Nb2Ta2Li3CsS12 (space group C2/m) | DFT-PBEsol (remark: doubtful: the cell and its end members may not have kept one structure) | ΔH_mix relative to CsLi3Ta4S12 (Im-3) and CsLi3Nb4S12 (Im-3): 0.197 meV/atom